DFT results

LAK on r²SCAN geometries predicts that an O atom (bonded to 2 In and 2 Zn at 1.93 to 2.26 Å) in amorphous In-Ga-Zn oxide (In:Ga:Zn = 1:3:6) (defect-free, quenched sample 3) (remark: such values missed their lab check; a learned potential made the glass) has a ¹⁷O quadrupolar coupling constant C_Q of -2.52 MHz.
GGA-PBEsol predicts that AlN (wurtzite), Sc content 25% of cation sites ((0001) film, εxx = εyy = +1%, single SQS cell (Al₃₆Sc₁₂N₄₈), single ferroelectric domain) (remark: not checked against measurements) has a C11 of 303 GPa, a C12 of 139 GPa, a C13 of 126 GPa, a C33 of 198 GPa and a C44 of 106 GPa.
r2SCAN meta-GGA predicts that the (311) twin boundary in β-Ga2O3 (remark: from thin grains and few k-points, so it can be tenths of an eV off; a lower structure may exist) has a highest occupied level relative to the bulk valence band maximum of 0.08 eV and an energy of the lowest empty state relative to the bulk conduction-band edge of -0.22 eV.
HSE06 hybrid DFT predicts that interstitial hydrogen in amorphous indium gallium oxide (In:Ga = 2:1) (remark: a learned potential made the glass; not checked against measurements; the RPA puts such levels lower in energy; some of its traps are shallow in r2SCAN, and may ionise in a larger cell) has a standard deviation over samples of the +1/-1 transition level, between each charge's most stable site of 0.15 eV.
HSE06-D3(BJ)//r²SCAN+rVV10 predicts that the etch step (*Si)SiH2F + HCl(g) → *SiH + SiH2ClF(g) (HCl breaking the last Si-Si back bond) on Si(111) capped by a monolayer of H, one on each topmost Si (1.15 nm² supercell) (remark: not checked against measurements) has an adsorption energy of the unreacted molecule (negative = exothermic) of -0.25 eV, a reaction energy from the separated reactants to the separated products of -0.63 eV, a reaction energy to the adsorbed products, referenced to the separated reactants, excluding desorption of -0.88 eV and a desorption energy of the gaseous reaction product of 0.26 eV.
B2GP-PLYP-D3(BJ)//ωB97X-D3(BJ) predicts that the gas-phase dissociative ionization e⁻ + BMe(NEt2) → B(NEt2) + CH3⁺ + 2 e⁻ (remark: not checked against measurements) has a reaction threshold energy from thermochemistry at 0 K of 12.69 eV.
r²SCAN + spin-orbit coupling gives tetragonal YGa₆ (space group #125) (cell and coordinates from the r²SCAN meta-GGA) a ρλ along the a axis at constant λ of 20.7 ×10⁻¹⁶ Ω m², a resistivity–mean free path product for transport along c, constant-λ approximation of 52.4 ×10⁻¹⁶ Ω m² and a ρ0λ from the directionally averaged conductivity in the constant-mean-free-path approximation of 25.9 ×10⁻¹⁶ Ω m².
DD-PBE0 on HSE06 geometries predicts that a Ge_N center in 2H-AlN (charge +1, spin 1, about Cs symmetry, nucleus: Al with 4 N at 1.86 to 1.93 Å, 4.71 Å from the atom with the most spin, mean of 2 alike) has a net unpaired spin inside the atomic Voronoi polyhedron of 0.008 electrons.
rev-vdW-DF2 gives the atomic H adsorbate on the Si-terminated IrSi (011) facet (axes b < a < c, 1.3 H atoms/nm², most stable site) a frozen-host frequency of the lowest-lying of the three vibrational modes of the hydrogen atom of 469 cm-1, a H local vibrational mode (LVM) frequency, middle of three, host frozen of 477 cm-1 and a highest of the three vibrational frequencies of H (host atoms fixed) of 2096 cm-1.
LAK on r²SCAN geometries predicts that an O atom (bonded to 2 In and 2 Zn at 1.89 to 2.30 Å) in indium zinc oxide (amorphous, 1 In per 2 Zn) (pristine structure from quench run 2) (remark: such values missed their lab check; a learned potential made the glass) has a ¹⁷O quadrupolar coupling constant C_Q of -1.85 MHz.
transition-state theory on optB88-vdW//r²SCAN+rVV10 gives the reaction MoF6 → MoF5* + F* (opening one of the surface's Si-N bonds) on non-crystalline Si₃N₄ with areal densities of 4.3 F and 4.3 NH per square nanometre (1.16 nm² supercell, gas pressure 10 Pa) (remark: r2SCAN+rVV10 missed its lab check on sticking probabilities; a higher saddle may lie on the way; its edge-sharing tetrahedra may be unusually reactive; no saddle was found; one patch of a glass that a learned potential made; the product can fall back, so it assumes a further step that takes 1 s; the slab has a lower form) a lg(r_net / s⁻¹) per site, competing pathways excluded, T = 150 °C of 0.1, a lg(r_net / s⁻¹) per site, competing pathways excluded, T = 250 °C of -2.3, a lg(r_net / s⁻¹) per site, competing pathways excluded, T = 350 °C of -3.9 and a lg(r_net / s⁻¹) per site, competing pathways excluded, T = 450 °C of -5.1.
r²SCAN+rVV10 predicts that Pt/1T-ZrS₂ monolayer with one upper-face S monovacancy (one Pt atom, no substrate) (adsorption minimum, atom coming from beneath the sheet) has a net Bader charge of Pt of -0.50 e, a d_min(Pt–S) of 2.35 Å and a d_min(Pt–Zr) of 2.70 Å.